DFT results

[GGA-PBEsol] β-Si3N4(0001) (NH2: 6.0 nm⁻², NH: 6.0 nm⁻²), band of the Si-N stretch of NH bonded to Ru and Si (one mode per cell) at the reacting site after the step N-H* + RuCp2 → N-Ru(C5H5)* + CpH, 1.5 nm² cell (remark: the product may have lower forms): mean internuclear distance r of the bonds taking part in the stretch = 1.712 angstrom
[GGA-PBEsol] SiO2(101) (α-cristobalite, 4.9 single silanols/nm²), band of the Hf-O stretch of OH bonded to Hf (mixed with the bend of OH bonded to Hf; the 3rd highest in wavenumber of 3 such; 2 modes per cell) at the reacting site before the step Hf-O-H* + TiCl4 → Hf-O-TiCl3* + HCl (earlier: HfCl4 binds at O-H and loses Cl as HCl, then H2O replaces the grafted group's Cl with OH, releasing HCl (three times)), 1.6 nm² cell: mean internuclear distance r of the bonds taking part in the stretch = 2.028 angstrom
[rev-vdW-DF2] amorphous InGaZnO4 surface with 6.9 OH groups per nm², band of the Si-O stretch of OH bonded to Si (mixed with the bend of OH bonded to Ga and In; bend of OH bonded to two Zn; one mode per cell) at the reacting site after the step O-SiH3* + H2O → O-SiH2(OH)* + H2 (earlier: SiH3(NiPr2) binds at O-H and loses NiPr2 as HNiPr2), 1.2 nm² cell (remark: one small patch, and a learned potential made the glass; the product may have lower forms): mean internuclear distance r of the bonds taking part in the stretch = 1.644 angstrom
[rev-vdW-DF2] clean Ir(111), band of the symmetric C-H stretch of CH3 bonded to C (one mode per cell) at the reacting site after the step Ru(EtCp)2 → C14H17Ru* + H* (Ru(EtCp)2 dissociates at a C-H bond of an ethyl's CH3), 1.0 nm² cell (remark: the product may have lower forms): mean internuclear distance r of the bonds taking part in the stretch = 1.104 angstrom
[rev-vdW-DF2] Si (001) (2×1 phase, H-capped elsewhere), band of the antisymmetric Ge-H stretch of GeH3 bonded to Sn (2 modes per cell) at the reacting site after the step Ge2H6(g) → GeH3* + GeH3* (at the two atoms of one dimer (bare Si and bare Sn)), 2.4 nm² cell (remark: the product may have lower forms): mean internuclear distance r of the bonds taking part in the stretch = 1.541 angstrom
[r²SCAN+rVV10] unpassivated Ge(100) reconstructed into asymmetric dimers with p(2×2) periodicity, band of the antisymmetric C-H stretch of CH3 bonded to N (the higher in wavenumber of 2 such; 11 modes per cell) at the reacting site after the step Hf(NMe2)4 → Hf(NMe2)3* + NMe2*, 1.3 nm² cell (remark: the product may have lower forms): mean internuclear distance r of the bonds taking part in the stretch = 1.095 angstrom, Cartesian IFC between the bonded atoms in the bond direction = 29.1 eV/Å²
[r²SCAN+rVV10] hydroxylated (-111) surface of monoclinic HfO2 with 2.3 terminal OH/nm² and 2.3 bridging OH/nm², band of the O-H stretch of hydrogen-bonded OH bonded to two Hf (the lower in wavenumber of 2 such; one mode per cell) at the reacting site after the step O-H* + O-Hf(OH)3* → (O)2Hf(OH)2* + H2O (earlier: HfCl4 binds at O-H and loses Cl as HCl, then H2O replaces the grafted group's Cl with OH, releasing HCl (three times)), 1.3 nm² cell (remark: the product may have lower forms): mean internuclear distance r of the bonds taking part in the stretch = 0.997 angstrom, Cartesian IFC between the bonded atoms in the bond direction = 34.2 eV/Å², d(H···O) = 1.73 angstrom
[rev-vdW-DF2] Ru(0001)-(2×2)-O (hcp hollow, 1/4 ML), band of the C-H stretch of CH3 bonded to N (the 2nd highest in wavenumber of 3 such; one mode per cell) at the reacting site after the step Ti(NMe2)4 → Ti(NMe2)3* + NMe2*, 1.0 nm² cell (remark: the product may have lower forms): mean internuclear distance r of the bonds taking part in the stretch = 1.126 angstrom
[rev-vdW-DF2] bare InAs(110), band of the symmetric C-H stretch of CH3 bonded to N (one mode per cell) at the reacting site after the step SiMe3(NMe2) → SiMe3* + NMe2*, 1.6 nm² cell (remark: the product may have lower forms): mean internuclear distance r of the bonds taking part in the stretch = 1.115 angstrom
[r²SCAN+rVV10] α-Al2O3(0001) (hydroxylated, bridging OH: 15.3 nm⁻²), band of the C-C stretch of CH bonded to two C and Ru (one mode per cell) at the reacting site after the step O-H* + RuCp2 → O-Ru(C5H5)* + CpH, 1.4 nm² cell (remark: the product may have lower forms): mean internuclear distance r of the bonds taking part in the stretch = 1.437 angstrom, Cartesian IFC between the bonded atoms in the bond direction = 27.2 eV/Å², relative contribution of the named vibration to the band = 79 %
[rev-vdW-DF2] bare Mo(110), band of the antisymmetric N-C stretch of CH3 bonded to N (mixed with the rock of CH3 bonded to N; one mode per cell) at the reacting site after the step SiMe3(NMe2) → SiMe3* + NMe2*, 1.1 nm² cell (remark: the product may have lower forms): mean internuclear distance r of the bonds taking part in the stretch = 1.473 angstrom